First-principles data

r²SCAN ΔSCF on r²SCAN+rVV10 geometries predicts that a C atom (in C2H5Zn; bonded to 2 H, C and Zn) of the adsorbed product of the step ZnEt2 → ZnEt* + Et* on bare Mo(110) surface (at a coverage of 0.89/nm²) (remark: not checked against measurements; the product may have lower forms; a charge-transfer final state, so the main line may lie higher) has a core-level C 1s binding-energy shift (relative to C bonded to 2 H, C and Zn in gaseous ZnEt2, after adding the adsorbate-free surface's work function) of -1.67 eV and a final-state (screening) part of the C 1s shift (relative to C bonded to 2 H, C and Zn in gaseous ZnEt2, after adding the adsorbate-free surface's work function) of -2.22 eV.

r²SCAN ΔSCF on r²SCAN+rVV10 geometries gives a C atom (in a molecule with no bond to the surface; bonded to 2 H and 2 C; C-C 1.52 to 1.53 Å) of intact adsorbed BuPO3H2 on OH-terminated α-cristobalite SiO2(101) bearing 4.9 single Si–OH groups per square nanometer (at a coverage of 0.61/nm²) (remark: not checked against measurements) a core-level C 1s binding-energy shift (relative to C bonded to 2 H and 2 C in gaseous BuPO3H2, 1.52 and 1.52 Å from its heavy neighbours) of -0.37 eV, an initial-state part of the C 1s shift (relative to C bonded to 2 H and 2 C in gaseous BuPO3H2, 1.52 and 1.52 Å from its heavy neighbours) of 0.14 eV and a final-state (screening) part of the C 1s shift (relative to C bonded to 2 H and 2 C in gaseous BuPO3H2, 1.52 and 1.52 Å from its heavy neighbours) of -0.51 eV.

r²SCAN ΔSCF on r²SCAN+rVV10 geometries gives a C atom (in C2H4O; bonded to 3 H and C) of reacted MeCHO (inserted into a surface Si-Si bond) on Si(100)-(2×1) with two Cl atoms per dimer, one at each end (at a coverage of 0.85/nm²) (remark: not checked against measurements; other products may be lower) a core-level C 1s binding-energy shift (relative to C bonded to 3 H and C in gaseous MeCHO) of -1.58 eV, an initial-state part of the C 1s shift (relative to C bonded to 3 H and C in gaseous MeCHO) of 0.30 eV and a final-state (screening) part of the C 1s shift (relative to C bonded to 3 H and C in gaseous MeCHO) of -1.88 eV.

PBEsol ΔSCF on r²SCAN+rVV10 geometries gives a C atom (in C10H8Ru; bonded to H, 2 C and Ru; C-C 1.42 to 1.43 Å, C-Ru 2.18 Å; one of 4 alike) of reacted RuCp2 (split into C10H8Ru (on Ir) and 2 × H (on Ir)) on bare Ir(111) (coverage 0.98 per nm²) (remark: not checked against measurements; other products may be lower; a charge-transfer final state, so the main line may lie higher) a core-level C 1s binding-energy shift (relative to C bonded to H, 2 C and Ru in gaseous RuCp2, after adding the adsorbate-free surface's work function) of 0.62 eV.

PBEsol ΔSCF on r²SCAN+rVV10 geometries gives a C atom (bonded to H, 2 C and Ru, and to Ru of the surface) of intact adsorbed (benzene)(1,3-cyclohexadiene)ruthenium on (2×2)-O_hcp/Ru(0001) at θ_O = 0.25 (at a coverage of 0.99/nm²) (remark: not checked against measurements) a core-level C 1s binding-energy shift (relative to C bonded to H, 2 C and Ru in gaseous Ru(C6H6)(chd), 1.42, 1.43 and 2.13 Å from its heavy neighbours, after adding the adsorbate-free surface's work function) of -0.11 eV.

HSE06 ΔSCF on r²SCAN+rVV10 geometries gives a C atom (in C2F3O2; bonded to 3 F and C) of reacted CF3COOH (split into C2F3O2 (on Al) and H (on O)) on amorphous Al2O3 surface with OH at an areal density of 7.2 nm⁻² (at a coverage of 0.90/nm²) (remark: not checked against measurements; one small patch, and a learned potential made the glass; the surface is metastable, as it has a lower form; other products may be lower) a core-level C 1s binding-energy shift (relative to C bonded to 3 F and C in gaseous CF3COOH) of -1.35 eV.

PBEsol ΔSCF on r²SCAN+rVV10 geometries predicts that a C atom (bonded to 3 H and C; one of 2 alike) of intact adsorbed AlMe2(OiPr) on amorphous HfO2 surface with OH at an areal density of 6.7 nm⁻² (at a coverage of 0.84/nm²) (remark: not checked against measurements; one small patch, and a learned potential made the glass) has a core-level C 1s binding-energy shift (relative to C bonded to 3 H and C in gaseous AlMe2(OiPr)) of -1.16 eV.

r²SCAN ΔSCF on r²SCAN+rVV10 geometries gives a C atom (bonded to 3 H and C) of intact adsorbed acetic acid on clean β-Si3N4(0001) surface (at a coverage of 0.67/nm²) (remark: not checked against measurements; the surface is metastable, as it has a lower form; at best metastable, as a reacted form is lower) a core-level C 1s binding-energy shift (relative to C bonded to 3 H and C in gaseous AcOH) of -1.18 eV, an initial-state part of the C 1s shift (relative to C bonded to 3 H and C in gaseous AcOH) of 0.31 eV and a final-state (screening) part of the C 1s shift (relative to C bonded to 3 H and C in gaseous AcOH) of -1.49 eV.

HSE06 ΔSCF on r²SCAN+rVV10 geometries predicts that a C atom (bonded to H and 2 C; one of 3 alike) of intact adsorbed pyridine on clean a-InGaZnO4 slab (at a coverage of 0.86/nm²) (remark: not checked against measurements; one small patch, and a learned potential made the glass) has a core-level C 1s binding-energy shift (relative to C bonded to H and 2 C in gaseous pyridine, 1.39 and 1.39 Å from its heavy neighbours) of 0.82 eV.

PBEsol ΔSCF on r²SCAN+rVV10 geometries gives a C atom (bonded to H and 2 C, and to W of the surface; one of 3 alike) of intact adsorbed aniline on bare W(110) surface (at a coverage of 0.88/nm²) (remark: not checked against measurements) a core-level C 1s binding-energy shift (relative to C bonded to H and 2 C in gaseous aniline, 1.39 and 1.40 Å from its heavy neighbours, after adding the adsorbate-free surface's work function) of -0.72 eV.